MACE-MPA-0 (machine-learned potential) gives NbHf2Sr3O9 (#123) a lowest optical phonon at the zone centre (negative if imaginary) of -38.36 cm⁻¹.

PET-MAD-S 1.6+D3(BJ) (machine-learned potential) predicts that K2BrI (#123) has a lowest optical phonon at the zone centre (negative if imaginary) of -32.94 cm⁻¹.

MACE-MPA-0 (machine-learned potential) gives In2CdSiO6 (#187) a lowest optical phonon at the zone centre (negative if imaginary) of -174.4 cm⁻¹.

GGA-PBEsol predicts that BAlAsN (#156) has a lowest optical phonon at the zone centre (negative if imaginary) of 129.2 cm⁻¹.

PET-OMat-S (machine-learned potential) gives PtNiGeSi (Pm) a lowest optical phonon at the zone centre (negative if imaginary) of 84.53 cm⁻¹.

PET-OMat-S (machine-learned potential) gives TiMoN2 (P3m1) a lowest optical phonon at the zone centre (negative if imaginary) of 121.4 cm⁻¹.

rigid-ion Morse (force field) gives SnO2 (P42/nmc) a lowest optical phonon at the zone centre (negative if imaginary) of 76.70 cm⁻¹.

GGA-PBEsol predicts that WO3 (#129) ((001) plane strained biaxially by -0.75%) has a lowest optical phonon at the zone centre (negative if imaginary) of -117.8 cm⁻¹.